DFT results

crystal, system, functional, remark, log10 k_des(200 °C) in s⁻¹, log10 k_des(300 °C) in s⁻¹, log10 k_des(400 °C) in s⁻¹
Cu(acac)2 adsorbed on Al/Cu-terminated θ-CuAl2(101), acac: acetylacetonate, detailed balance with unit sticking on r2SCAN+rVV10//rev-vdW-DF2, "the same calculation in rev-vdW-DF2 missed its lab check on binding energies; some starts fell apart, so it may be short-lived", -29.8, -21.4, -15.4
AlH2(EtCp) adsorbed on Al-terminated Ni2Al3(10-11), -, detailed balance with unit sticking on r2SCAN+rVV10//rev-vdW-DF2, "the same calculation in rev-vdW-DF2 missed its lab check on binding energies; an adsorbate's ring lies on the surface, and has nearly left its metal", -8.6, -3.4, 0.1
CH₂NH adsorbed on RuAl(110) exposing both Al and Ru atoms, -, detailed balance with unit sticking on rev-vdW-DF2, this method missed its lab check on binding energies, -2.5, 1.0, 3.5
CH₃CH(CH₃)NCHCHNC(CH₂)CH₃(ads) on NiAl(100) with Al termination, -, detailed balance with unit sticking on r2SCAN+rVV10//rev-vdW-DF2, the same calculation in rev-vdW-DF2 missed its lab check on binding energies, -35.9, -25.9, -18.9
adsorbed cyclo-CH₂CHCHCH₂CHCHCHCH on the (100) surface of rhodium, -, detailed balance with unit sticking on RPBE//rev-vdW-DF2, the same calculation in rev-vdW-DF2 missed its lab check on binding energies, 2.3, 5.2, 7.2
AlH₂(CH₃O) on Al-terminated D0₂₃-ZrAl₃(110), -, detailed balance with unit sticking on RPBE//rev-vdW-DF2, the same calculation in rev-vdW-DF2 missed its lab check on binding energies, -1.5, 1.8, 4.1
TiCl3 adsorbed on Si/Ti-terminated Ti5Si3(0001), -, detailed balance with unit sticking on rev-vdW-DF2, this method missed its lab check on binding energies; the program warned about an electronic state, -27.5, -19.6, -14.1
CuI on η2-CuAl(001) with mixed Al/Cu termination (cell axes ordered b < c < a), -, detailed balance with unit sticking on RPBE//rev-vdW-DF2, the same calculation in rev-vdW-DF2 missed its lab check on binding energies, -10.8, -6.1, -2.9